First-principles data

formula	symmetry	experiment	theory	remark	result
hexagonal B1 Li1 Pd1 Pt2	P-62m	-	r2SCAN+rVV10, from the Fermi surface	-	average Drude plasma frequency 5.07 eV
orthorhombic Bi1 Cl2 Cs1 F2	Cmcm	-	r2SCAN+rVV10	-	ρ 4.78 g cm⁻³; signed distance to the hull of all other phases (positive above) 122 meV atom⁻¹; energy of cohesion 3.45 eV atom⁻¹
orthorhombic H1 Ta1	Cccm	-	r2SCAN meta-GGA	-	ρ_ph(300 K) along the best-conducting direction (r2SCAN) 7.91 μΩ-cm; ρ_max/ρ_min over crystal directions in r2SCAN 1.36; phonon contribution to the resistivity at 77 K (Ziman formula, r2SCAN meta-GGA) 1.45 μΩ-cm; phonon-limited temperature coefficient of resistivity α (r2SCAN, 300 K) 0.37 % per K; Drude relaxation time at room temperature 16.4 fs; r2SCAN plasma frequency 5.85 eV
tetragonal Cu1 K2 Li1 Te2	P-4m2	-	r2SCAN+rVV10	-	magnetization M 0.00 μ_B/atom
Zr2Ir	I4/mcm	-	r2SCAN+rVV10, for the best-conducting or the mean polarisation	above a zero of ε1 at 0.45 eV that is too damped to count	lowest plasmon energy (best-conducting or mean polarization) 15.65 eV
rhombohedral Ag3 H2 Li3	R-3m	-	vdW-DF3-opt2	-	ρ 5.81 g cm⁻³; signed distance to the hull of all other phases (positive above) 44 meV atom⁻¹; density of states at the Fermi level 0.15 per eV per atom
rhombohedral N2 Sr1 Ta1	R-3m	-	PBEsol with the coupling to phonons	-	linear specific heat coefficient 5.48 mJ/(mol K²)
tetragonal Mg2 Rh1	I4/mmm	-	r2SCAN meta-GGA	-	ρ 4.95 g cm⁻³; signed distance to the hull of all other phases (positive above) -26 meV atom⁻¹; density of states at the Fermi level 0.30 per eV per atom
tetragonal Ba2 Cs1 O10 Ta3	P4/mmm	-	r2SCAN meta-GGA	without LO-TO splitting	top zone-centre optical mode 949 cm⁻¹
NaRaCoH6	F-43m	-	r2SCAN meta-GGA	-	enthalpy of formation -0.40 eV atom⁻¹
AlB2	P6/mmm	-	linear response in PBEsol	-	total EPC strength 0.43
Li2AgIn	F-43m	-	r2SCAN meta-GGA	-	logarithmic average phonon frequency ω_log in r2SCAN 12.1 meV; clean-limit London penetration depth (r2SCAN) 31 nm; intrinsic coherence length ξ_0 from r²SCAN 4668 nm; electron–phonon coupling constant times mean square phonon energy in r2SCAN 173 meV²; thermodynamic critical field H_c at 0 K 2 mT
tetragonal Er1 I1 O1	P4/nmm	-	optB86b-vdW	4f moments left out	magnetization M 0.00 μ_B/atom
monoclinic Cs2 O7 U2	C2/m	-	r2SCAN meta-GGA	-	theoretical smallest valence-to-conduction band separation at the same k-point 1.93 eV
LuBeF5	P4/n	-	r2SCAN, of the electrons alone, at long wavelengths	-	refractive index 1.427; refractive index anisotropy (Δn) 0.008
rock-salt RbCl	Fm-3m	formation enthalpy = -103.4 kcal/mol (298 K)	HSE06 hybrid DFT	-	enthalpy of formation -2.07 eV atom⁻¹
TiPtAl	P63/mmc	-	r2SCAN meta-GGA	-	maximum on-site magnetic moment 0.40 μB; magnetisation μ_0M 0.00 T; magnitude of the spin polarisation of the Fermi-level density of states 0.0 %; min(E_non-FM) − E_FM -5 meV per magnetic atom
hexagonal Ba1 Si2	P6/mmm	-	r2SCAN+rVV10	-	magnetization M 0.00 μ_B/atom
tetragonal Bi2 Ca1 Sn1	P4/mmm	-	r2SCAN meta-GGA	-	magnetization M 0.00 μ_B/atom
CaCu2Ge2	I4/mmm	-	r2SCAN meta-GGA	-	ρ 6.02 g cm⁻³; signed distance to the hull of all other phases (positive above) -46 meV atom⁻¹; energy of cohesion 3.94 eV atom⁻¹; density of states at the Fermi level 0.30 per eV per atom
rhombohedral Bi1 La1 Mn2 O6	R3	-	HSE06 hybrid DFT	-	theoretical smallest valence-to-conduction band separation at the same k-point 0.63 eV
rhombohedral PbZrO3	R3c	-	at 0 K, r2SCAN	-	largest linear electro-optic coefficient at constant strain 14.16 pm/V; clamped n³r along the optimal direction 175.9 pm/V; largest clamped electro-optic figure of merit n³r/ε with ε along the field 4.71 pm/V
rhombohedral Ba1 Cl6 Hf1	R-3	-	r2SCAN+rVV10	-	ρ 3.74 g cm⁻³; signed distance to the hull of all other phases (positive above) 44 meV atom⁻¹; energy of cohesion 4.57 eV atom⁻¹
D023-ZrGa3	-	-	r2SCAN meta-GGA	-	enthalpy of formation -0.52 eV atom⁻¹